{"formula": "MgMnPdAu", "sg": "F-43m, No. 216", "xc": "DFT-r2SCAN", "maximum spin moment within an atomic sphere [Bohr magnetons]": 4.23}
{"formula": "Li2AgZnF6", "sg": "P1, No. 1", "xc": "DFT-r2SCAN", "maximum spin moment within an atomic sphere [Bohr magnetons]": 0.57}
{"formula": "Cm(SO4)(OH)", "sg": "P21/c", "xc": "DFT-r2SCAN", "maximum spin moment within an atomic sphere [Bohr magnetons]": 6.47, "relative energy of the lowest-lying non-altermagnetic spin structure (lowest altermagnet taken as zero) [meV per magnetic atom]": -5.0}
{"formula": "La4CuAl3O12", "sg": "Im-3m, No. 229", "xc": "DFT-r2SCAN", "maximum spin moment within an atomic sphere [Bohr magnetons]": 1.08}
{"formula": "Li6Co2O7", "sg": "P-1, No. 2", "xc": "r2SCAN+U", "maximum spin moment within an atomic sphere [Bohr magnetons]": 0.97}
{"formula": "K3AgCu2Cl8", "sg": "C2/m, No. 12", "xc": "r2SCAN+U+rVV10", "maximum spin moment within an atomic sphere [Bohr magnetons]": 0.46}
{"formula": "TlMnNpSe3", "sg": "P21/m, No. 11", "xc": "r2SCAN+rVV10", "maximum spin moment within an atomic sphere [Bohr magnetons]": 4.08}
{"formula": "Nb6FeIn", "sg": "Pm-3, No. 200", "xc": "DFT-r2SCAN", "maximum spin moment within an atomic sphere [Bohr magnetons]": 2.68}
{"formula": "MgCoTeO6", "sg": "P312, No. 149", "xc": "r2SCAN+U", "maximum spin moment within an atomic sphere [Bohr magnetons]": 0.94}
{"formula": "CeZn3", "sg": "Pnma, No. 62", "xc": "DFT-r2SCAN", "maximum spin moment within an atomic sphere [Bohr magnetons]": 0.94, "relative energy of the lowest-lying non-altermagnetic spin structure (lowest altermagnet taken as zero) [meV per magnetic atom]": -7.6}
{"formula": "MoCo3Ga2", "sg": "P4/mmm, No. 123", "xc": "DFT-r2SCAN", "maximum spin moment within an atomic sphere [Bohr magnetons]": 1.35}
{"formula": "MgGaVO4", "sg": "P4122, No. 91", "xc": "r2SCAN+U", "maximum spin moment within an atomic sphere [Bohr magnetons]": 1.51, "average spin splitting in the highest 1 eV of occupied states [eV]": 0.040, "average spin splitting within 1 eV above the conduction band minimum [eV]": 0.032, "relative energy of the lowest-lying non-altermagnetic spin structure (lowest altermagnet taken as zero) [meV per magnetic atom]": 0.2}
{"formula": "TiVO3", "sg": "R3c, No. 161", "xc": "r2SCAN+U", "maximum spin moment within an atomic sphere [Bohr magnetons]": 1.96, "average spin splitting in the highest 1 eV of occupied states [eV]": 0.022, "average spin splitting within 1 eV above the conduction band minimum [eV]": 0.022, "relative energy of the lowest-lying non-altermagnetic spin structure (lowest altermagnet taken as zero) [meV per magnetic atom]": 16}
{"formula": "Sc8CoAl3", "sg": "P63mc", "xc": "DFT-r2SCAN", "maximum spin moment within an atomic sphere [Bohr magnetons]": 0.78, "relative energy of the lowest-lying non-altermagnetic spin structure (lowest altermagnet taken as zero) [meV per magnetic atom]": -4.8}
{"formula": "NiCo2O6", "sg": "C2/m, No. 12", "xc": "r2SCAN+U+rVV10", "maximum spin moment within an atomic sphere [Bohr magnetons]": 1.03}
{"formula": "Ba3CoTa2O9", "sg": "P-3m1", "xc": "r2SCAN+U", "maximum spin moment within an atomic sphere [Bohr magnetons]": 2.65}